Simulation summary

BaCuTe2O7 [Ama2, #40] by r2SCAN → sizes of spin moments (with spin-orbit coupling, Cu) 0.67 μB